{"compound": "TiCl4 + Al(CH3)3 → Ti(CH3)Cl3 + Al(CH3)2Cl ligand-exchange transition state in the gas phase", "system": "2-step reaction in the singlet state, step 2", "method": "ωB97X-D3(BJ)", "Ti–Cl separation for the bond that undergoes scission in the reaction [Å]": 2.65, "Mayer bond index of the Ti-Cl bond that the reaction cleaves": 0.43, "Al–C separation for the bond that undergoes scission in the reaction [Å]": 2.48, "Mayer bond index of the Al-C bond that the reaction cleaves": 0.22, "Ti–C distance (bond formed in the reaction) [Å]": 2.11, "MBO of the Ti–C bond that forms in the reaction": 1.02}
{"compound": "the transition state of the gas-phase insertion TiCpCl3 + SiCl2 → Ti(SiCl3)CpCl2", "system": "singlet path", "method": "ωB97X-D3(BJ)", "breaking titanium–chlorine bond distance [Å]": 2.29, "MBO(Ti–Cl) for the breaking bond": 0.88, "Ti···Si separation in the nascent bond [Å]": 3.33, "Ti–Si Mayer bond order (forming bond)": 0.14, "Si···Cl separation in the nascent bond [Å]": 2.58, "Si–Cl Mayer bond order (forming bond)": 0.38}
{"compound": "vapor-phase conversion of TiCl4 and SiH3 into TiCl3 and SiH3Cl by an abstraction mechanism", "method": "ωB97X-D3(BJ)", "reacting Ti-Cl bond length in reactant 1 [Å]": 2.16, "MBO of the reacting Ti–Cl bond in reactant 1": 1.20, "Hirshfeld atomic charge on titanium in reactant 1 [e]": 0.42}
{"compound": "gaseous TiCl(NMe2)3", "method": "PBE0-D3(BJ)", "d(Ti-Cl), centre to ligand [Å]": 2.274, "d(Ti-N), centre to ligand [Å]": 1.872, "intrinsic atomic orbital partial charge on the central titanium [e]": 1.26, "Q_Bader of the central Ti [e]": 2.08}
{"compound": "gaseous TiCl2(NH2)⁻", "system": "triplet, anion of: amidodichlorotitanium", "method": "ωB97X-D3(BJ)", "center-to-ligand Ti-Cl separation [Å]": 2.366, "internuclear separation R(Ti–N) [Å]": 1.987, "bond angle ∠(Cl–Ti–Cl) [deg]": 126, "∠Cl–Ti–N [deg]": 117}
{"compound": "gaseous TiCl3(NSi2H6)⁺", "system": "doublet, cation of: trichloro(disilylamido)titanium", "method": "ωB97X-D3(BJ)", "remark": "the ion is at best metastable", "center-to-ligand Ti-Cl separation [Å]": 2.132, "internuclear separation R(Ti–N) [Å]": 1.999, "smallest Cl–Ti–Cl valence angle [deg]": 114, "θ_max(Cl–Ti–Cl) [deg]": 115, "Cl-Ti-N bond angle (min.) [deg]": 103, "largest chlorine–titanium–nitrogen bond angle [deg]": 106}
{"compound": "TiCl4···(CH3)2NNH2 reactant complex on the gas-phase protonolysis pathway to Ti(CH3N(CH3)NH)Cl3 + HCl", "system": "spin singlet", "method": "ωB97X-D3(BJ)", "Ti–Cl separation for the bond that undergoes scission in the reaction [Å]": 2.21, "Mayer bond index of the Ti-Cl bond that the reaction cleaves": 1.06, "H–N separation for the bond that undergoes scission in the reaction [Å]": 1.02, "Mayer bond index of the H-N bond that the reaction cleaves": 0.97, "Ti–N distance (bond formed in the reaction) [Å]": 2.34, "MBO of the Ti–N bond that forms in the reaction": 0.43}
{"compound": "product complex of the gas-phase ligand exchange TiCpCl3 + BH3 → TiHCpCl2 + BH2Cl", "system": "spin singlet", "method": "ωB97X-D3(BJ)", "Ti–Cl separation for the bond that undergoes scission in the reaction [Å]": 3.76, "Mayer bond index of the Ti-Cl bond that the reaction cleaves": 0.04, "B–H separation for the bond that undergoes scission in the reaction [Å]": 1.27, "Mayer bond index of the B-H bond that the reaction cleaves": 0.58, "Ti–H distance (bond formed in the reaction) [Å]": 1.85, "MBO of the Ti–H bond that forms in the reaction": 0.36}
{"compound": "gaseous TiCl3", "system": "name: titanium trichloride", "method": "ωB97X-D3(BJ)", "center-to-ligand Ti-Cl separation [Å]": 2.190, "bond angle ∠(Cl–Ti–Cl) [deg]": 120}
{"compound": "the gas-phase protolysis TiCl4 + HN(CH3)2 → Ti(N(CH3)2)Cl3 + HCl", "method": "ωB97X-D3(BJ)", "reacting Ti-Cl bond length in reactant 1 [Å]": 2.16, "MBO of the reacting Ti–Cl bond in reactant 1": 1.20, "Hirshfeld atomic charge on titanium in reactant 1 [e]": 0.42, "d(H–N) of the reacting bond in the second reactant [Å]": 1.01, "Mayer bond order of the reacting H-N bond in the second reactant": 0.98}
{"compound": "the gas-phase insertion TiCl4 + SiH2 → Ti(SiH2Cl)Cl3", "method": "ωB97X-D3(BJ)", "product Ti-Cl distance for the bond that was broken [Å]": 3.67, "MBO of the broken Ti–Cl bond in the product": 0.05, "product Ti-Si bond length (bond formed by the reaction) [Å]": 2.50, "MBO(Ti–Si) for the new bond in the product": 0.94, "product Si-Cl bond length (bond formed by the reaction) [Å]": 2.05, "MBO(Si–Cl) for the new bond in the product": 1.13}
{"compound": "gaseous TiCl(OH)⁻", "system": "doublet, anion of: chloro(hydroxo)titanium", "method": "ωB97X-D3(BJ)", "internuclear separation R(Ti–Cl) [Å]": 2.323, "internuclear separation R(Ti–O) [Å]": 1.840, "∠Cl–Ti–O [deg]": 179}
{"compound": "the product complex of the gas-phase abstraction TiCpCl3 + H → TiCpCl2 + HCl", "system": "doublet", "method": "ωB97X-D3(BJ)", "Ti–Cl separation for the bond that undergoes scission in the reaction [Å]": 2.59, "Mayer bond index of the Ti-Cl bond that the reaction cleaves": 0.44, "H–Cl distance (bond formed in the reaction) [Å]": 1.33, "MBO of the H–Cl bond that forms in the reaction": 0.81}
{"compound": "the gas-phase silylation Ti(N(CH3)2)2Cl2 + SiH4 → Ti(N(CH3)2)2(SiH3)Cl + HCl", "method": "ωB97X-D3(BJ)", "reacting Ti-Cl bond length in reactant 1 [Å]": 2.23, "MBO of the reacting Ti–Cl bond in reactant 1": 1.03, "Hirshfeld atomic charge on titanium in reactant 1 [e]": 0.45, "d(H–Si) of the reacting bond in the second reactant [Å]": 1.48, "Mayer bond order of the reacting H-Si bond in the second reactant": 0.96}
{"compound": "gaseous TiCl2(OEt)", "system": "name: dichloro(ethoxo)titanium", "method": "ωB97X-D3(BJ)", "center-to-ligand Ti-Cl separation [Å]": 2.226, "internuclear separation R(Ti–O) [Å]": 1.750, "bond angle ∠(Cl–Ti–Cl) [deg]": 123, "Cl-Ti-O bond angle (min.) [deg]": 117, "largest chlorine–titanium–oxygen bond angle [deg]": 120}
{"compound": "gaseous TiCl(OH)3", "system": "name: chlorotrihydroxotitanium", "method": "ωB97X-D3(BJ)", "internuclear separation R(Ti–Cl) [Å]": 2.223, "center-to-ligand Ti-O separation [Å]": 1.783, "∠Cl–Ti–O [deg]": 109, "smallest O–Ti–O valence angle [deg]": 109, "θ_max(O–Ti–O) [deg]": 110}